ordered ReTiS1.5Te2.5 (P3m1) | optB88-vdW | cell volume per atom 24 Å^3/atom
H6 Ni1 Sb1 (R-3), at 3 GPa | PBEsol | electronic density of states near the Fermi level (within about 0.2 eV) 0.195 states/eV per atom
C1 Mn6 N2 (P-31m), at 10 GPa | r2SCAN (remark: doubtful) | atomic orbital magnetic moment (most magnetic element) 0.016 μ_B
ordered Cs0.5Na0.5IO3 (Pm) | MACE-MPA-0+D3(BJ) (machine-learned potential) | Voigt–Reuss–Hill shear modulus 12.37 GPa | Hill-averaged Young's modulus 29.93 GPa | Poisson's ratio (Voigt–Reuss–Hill average) 0.209 | speed of sound (longitudinal, polycrystalline) 2.791 km/s | aggregate shear-wave velocity VS 1.692 km/s | elastic Debye temperature θD 207.1 K